Calculated properties

Calculations on Bi3CuGeSe7 (P63) with DFT-HSE06 yield a computed VBM–CBM gap of 1.86 eV.
With DFT-HSE06, we obtain for the ScZr2Zn6 (10-10) surface (P6/mmm, #191) (t_film = 6.4 Å) a computed VBM–CBM gap of 0.00 eV.
Calculations on MgYPt4Al2 (R-3m, #166) with DFT-PBEsol yield a computed VBM–CBM gap of 0.00 eV.
With PBEsol+DMFT, we obtain for the (100) surface of MnAu2Ag6 (C2/m) (11.7 Å film) a computed VBM–CBM gap of 0.00 eV.
With WC, we obtain for MgCdZn2Te4 (Fmm2, #42) a computed VBM–CBM gap of 1.13 eV.
With DFT-HSE06, we obtain for a (010)-cut slab of TiV6Mo5 (roughly 13 Å in thickness, a {110} face of the cubic parent, outermost vanadium substituted with tungsten) a computed VBM–CBM gap of 0.00 eV.
Calculations on the Ba2NiO4 (001) surface (I4/mmm, #139) (t_film = 6.4 Å) with DFT-HSE06 yield a computed VBM–CBM gap of 0.00 eV.
Calculations on AuInSe2 (Fmm2, #42) with DD-RSH-CAM yield a computed VBM–CBM gap of 2.85 eV.
Calculations on the Ir8In (110) surface (I4/mmm, #139) (t_film = 11.6 Å) with DFT-HSE06 yield a computed VBM–CBM gap of 0.00 eV.
With DFT-r2SCAN, we obtain for MgCd2S3 (P-3m1, #164) a computed VBM–CBM gap of 1.42 eV.
With DFT-HSE06, we obtain for AgGaSTe (Cc) a computed VBM–CBM gap of 1.57 eV.
Calculations on Al3Ga3As2Sb4 (C222, #21) with r²SCAN+D3(BJ)-ATM+SOC yield a computed VBM–CBM gap of 0.00 eV.